We ran rev-vdW-DF2//r²SCAN+rVV10 on the reaction Pd(N2H4)2* + 2 Cl* → Pd vacancy + PdCl2(N2H4)2(g) at a top Pd atom (originally bonded to 4 Cl) on α-PdCl2(110) (1.55 nm² cell) (remark: not checked against measurements) and found that its energy to desorb the etch product is 3.24 eV.
We ran rev-vdW-DF2//r²SCAN+rVV10 on the reaction Al(NMe2)2* + F* → Al vacancy + AlF(NMe2)2(g) at a top Al atom (originally bonded to 6 F) on (01-12) surface of α-AlF3 at its hexacoordinate site (1.92 nm² cell) (remark: not checked against measurements; a state may be metastable) and found that its energy to desorb the etch product is 4.29 eV.